Simulation summary

An N atom (bonded to 2 C and Ti; one of 2 alike) of intact adsorbed Ti(NMe2)4 on clean NiAl(110) (coverage 1.08 per nm²) was studied in r²SCAN ΔSCF on r²SCAN+rVV10 geometries (remark: not checked against measurements), where its initial-state part of the N 1s shift (relative to N bonded to 2 C and Ti in gaseous Ti(NMe2)4, after adding the adsorbate-free surface's work function) equals 2.09 eV. Within PBEsol ΔSCF on HSE06 geometries, an N atom (bonded to 1 Si at 1.84 Å, 1 Al at 1.91 Å and 2 Ga at 1.98 to 2.06 Å; 5.1 Å from the defect's centre; 0.7 Å into the Al0.25Ga0.75N from the interface at the N face (000-1) of Al0.25Ga0.75N) at an N vacancy (charge +2; spin moment 1 μB; 1.8 Å into the amorphous Si3N4 from the interface at the N face (000-1) of Al0.25Ga0.75N) in a stack of Si<sub>3</sub>N<sub>4</sub> on polar Al<sub>0.25</sub>Ga<sub>0.75</sub>N surfaces (remark: atoms' shifts narrowly missed their lab check; one small model of the interface; not converged with the cell's size) is found to have a N 1s core-level shift in the initial-state approximation, with respect to the same atom in the absence of the defect of 2.28 eV. Within PBEsol ΔSCF on HSE06 geometries, an N atom (bonded to 2 Si at 1.61 to 1.64 Å with an angle of 142°; 2.7 Å from the defect's centre; 3.5 Å into the amorphous Si3N4 from the interface at the Ga face (0001) of GaN) at an N vacancy (charge 0; spin moment 1 μB; 5.1 Å into the amorphous Si3N4 from the interface at the Ga face (0001) of GaN) in a stack of Si3N4 on the polar faces of GaN (remark: atoms' shifts narrowly missed their lab check; one small model of the interface; includes a wider rearrangement of the stack; atoms move off their sites; includes this model's interface dipole) is found to have a nitrogen 1s chemical shift excluding final-state screening, referred to the average photoemission line inside the GaN without the defect of -2.29 eV and a N 1s core-level shift due to final-state screening, measured from the interior average of the GaN with the defect absent of 0.50 eV. Within r²SCAN ΔSCF on r²SCAN+rVV10 geometries, an N atom (bonded to 2 C and Zr, and to Ti of the surface; N-C 1.46 to 1.47 Å, N-Zr 2.33 Å, N-surface Ti 2.26 Å; one of 2 alike) of intact adsorbed ZrCp(NMe2)3 on clean TiN(100) (coverage 0.86 per nm²) (remark: not checked against measurements) is found to have an initial-state part of the N 1s shift (relative to N bonded to 2 C and Zr in gaseous ZrCp(NMe2)3, after adding the adsorbate-free surface's work function) of 0.76 eV.